| compound | system | method | remark | result |
|---|---|---|---|---|
| Ru(0001) with adsorbed Al(CH3)3F | - | optB88-vdW//rev-vdW-DF2 | the same calculation in rev-vdW-DF2 missed its lab check; a bond is so stretched that an adsorbate may be little more than its pieces; a pose with a barely broken bond is lower; some starts fell apart, so it may be short-lived | formation energy referenced to solid Al and gas-phase CH4, HF and H2 -1.78 eV |
| BC adsorbed on Si-terminated C54-TiSi2(111) | - | optB88-vdW//rev-vdW-DF2 | the same calculation in rev-vdW-DF2 missed its lab check | formation energy E_f with respect to gaseous BH3, CH4 and H2 0.52 eV |
| SiBrI/ScSi(010) (Sc/Si-terminated, axis convention c < a < b) | - | r²SCAN+rVV10//rev-vdW-DF2 | the same calculation in rev-vdW-DF2 missed its lab check; some starts fell apart, so it may be short-lived | reaction energy of formation from gaseous HBr, SiH4, HI and H2 -3.38 eV |
| SiH2OC(CH3)(CHC(CH3)(O))* on mixed Ni/Si-terminated NiSi(111) | - | r²SCAN+rVV10//rev-vdW-DF2 | the same calculation in rev-vdW-DF2 missed its lab check | reaction energy of formation from gaseous CH4, H2O, SiH4 and H2 2.70 eV |
| SiCl2I on the Si-terminated (10-12) surface of NbSi2 | - | rev-vdW-DF2 | this method missed its lab check | reaction energy of formation from gaseous HCl, SiH4, HI and H2 -3.52 eV |
| H interstitial near the SiO2/Si(001) interface (model 3) | 8.3 Å into the Si from interface 1, bonded to 2 Si at charge +1, bonded to 1 Si at charge -1, Fermi level at the VBM of Si, against H2 molecules | HISS | one site in one model; not checked against measurements | defect formation energy in charge state +1 0.71 eV; defect formation energy in charge state 0 1.84 eV; defect formation energy in charge state -1 2.79 eV |
| nitrogen-on-oxygen substitutional defect in InGaZnO4 (amorphous, low density, 5.53 g/cm³) | at an O site originally bonded to Zn at 2.07 Å, In at 2.09 Å, In at 2.15 Å, Zn at 2.17 Å, Fermi level at the conduction band minimum, against ½N2 and ½O2 | HISS | a learned potential made the glass; not checked against measurements, and a related check on crystals missed; a single hole may be bound too weakly; one site in one model | formation energy in charge state 0 4.60 eV |
| atomic Si adsorbed on Si-terminated tetragonal MoSi2(112) precovered with 12.1 O per nm² | 1.24 nm² surface supercell | optB88-vdW//rev-vdW-DF2 | the same calculation in rev-vdW-DF2 missed its lab check on clean surfaces; the surface itself rearranges; the layer rearranges into a higher form than its reference, and a lower one may exist; the layer has a lower arrangement that the search missed; may include a further rebuilding of the surface | E_f (vs. SiH4(g), H2(g)) 1.42 eV; change in adsorption energy relative to the clean surface (positive = weaker binding) 1.44 eV |
| Pt(111) with adsorbed NH2 | - | rev-vdW-DF2 | this method missed its lab check | E_f (vs. NH3(g), H2(g)) -0.17 eV |
| O interstitial in amorphous Ga-Zn-O (Ga:Zn = 1:2) | where, in charge state 0, a peroxide bond joins an O bound to Ga (1.95 Å) and Zn (2.07, 2.25 Å) with an O bound to Zn (2.07, 2.09 Å), E_F at the conduction band bottom, referenced to half the energy of O2 | DD-PBE0 | a learned potential made the glass; not checked against measurements, and a related check on crystals missed; a single hole may be bound too weakly; one site in one model | formation energy in charge state -1 -1.10 eV |
| Cu(111) with adsorbed CH3N(CH2)CHC(CH2)O | - | RPBE//rev-vdW-DF2 | the same calculation in rev-vdW-DF2 missed its lab check | reaction energy of formation from gaseous CH4, H2O, NH3 and H2 8.79 eV |
| O interstitial in amorphous In-Ga-O (In:Ga = 1:2) | at a site where it rests at charge 0 as a peroxide ion, with O bonded to Ga at 1.82 Å, and O bonded to Ga at 1.81 Å, Ga at 2.22 Å, Fermi level at the conduction band minimum, against ½O2 | HISS | a learned potential made the glass; not checked against measurements, and a related check on crystals missed; one site in one model | formation energy in charge state 0 1.18 eV |